First-principles data

Calculations on a substitutional Pb impurity at the Hf site in tetragonal CrHfCN (space group P4/mmm) (on 1 of 8 sublattice sites) with N12 (remark: doubtful: it includes the strain energy of another functional's geometry) yield a substitution energy of 8.47 eV. Calculations on a substitutional Au impurity at the Ni site (site 3 of 3) in orthorhombic CoPdNi₆ (space group Cmmm) (on 1 of 24 sublattice sites) with SOGGA (remark: doubtful: it includes the strain energy of another functional's geometry) yield a substitution energy of 0.70 eV. With PBEsol+D3(BJ), we obtain for a substitutional Se impurity at the Br site in tetragonal LiBr (space group P4₂/mnm) (on 1 of 16 sublattice sites) (remark: doubtful: it includes the strain energy of another functional's geometry) a substitution energy of 3.33 eV. Calculations on a substitutional Fe impurity at the Pt site (site 7 of 7) in monoclinic Pt₇NiSi₈ (space group Pm) (on 1 of 14 sublattice sites) with PET-OMat-S (machine-learned potential) yield a substitution energy of 0.42 eV. Calculations on a substitutional Rh impurity at the Co site in tetragonal Sc₂CoGa (space group P4/mmm) (on 1 of 8 sublattice sites) with HSE06 hybrid DFT (remark: doubtful) yield a substitution energy of -1.25 eV. With WC, we obtain for a substitutional Hf impurity at the Mo site in tetragonal Nb₂TiMoC₄ (space group I-4m2) (on 1 of 4 sublattice sites) (remark: doubtful: it includes the strain energy of another functional's geometry) a substitution energy of -2.17 eV. Calculations on a substitutional Al impurity at the Sn site in monoclinic Sn₂Si₃C₂Ge₃ (space group C2) (on 1 of 6 sublattice sites) with r2SCAN meta-GGA yield a substitution energy of -0.46 eV. Calculations on a substitutional Se impurity at the P site (site 3 of 3) in monoclinic Ga₈P₃As₅ (space group Cm) (on 1 of 6 sublattice sites) with DFT (PBEsol) (remark: doubtful) yield a substitution energy of 0.47 eV. Calculations on Ag substituting for Cu (site 1 of 2) in SrCu3O4 (space group Cmmm) (1 in 12) with DFT (PBEsol) yield a substitution energy of 1.06 eV. Calculations on a substitutional Eu impurity at the K site in rhombohedral KTlCl₂ (space group R3m) (on 1 of 7 sublattice sites) with r2SCAN meta-GGA yield a substitution energy of -0.57 eV. With PET-MAD-S 1.6+D3(BJ) (machine-learned potential), we obtain for Si substituting for Al in SrAl2Te4 (space group Cccm) (1 in 8) a substitution energy of 1.77 eV. With SevenNet-0 (machine-learned potential), we obtain for a substitutional Li impurity at the Cu site in hexagonal Zr₅CuSb₃ (space group P6₃/mcm) (on 1 of 4 sublattice sites) a substitution energy of 0.50 eV. Calculations on a substitutional Cd impurity at the Ag site (site 4 of 6) in trigonal AuAg₃In₂ (space group P3m1) (on 1 of 24 sublattice sites) with HSE06 hybrid DFT yield a substitution energy of -0.11 eV. Calculations on P substituting for S in Rh3Bi2S2 (space group I213) (1 in 8) with HSE06 hybrid DFT (remark: doubtful: the cells may differ in a second way, such as a distortion that only some of them made, so their differences needn't come from the stated change) yield a substitution energy of 0.18 eV. With PET-OMAD-S (machine-learned potential), we obtain for a substitutional Te impurity at the Se site in monoclinic TiSn₃S₆Se₂ (space group C2) (on 1 of 4 sublattice sites) a substitution energy of 0.49 eV. Calculations on a substitutional Sb impurity at the Zn site (next to 2 S and 2 Se) in orthorhombic Cd₂Zn₃S₂Se₃ (space group Imm2) (on 1 of 9 sublattice sites) with DFT (PBEsol) yield a substitution energy of 2.89 eV.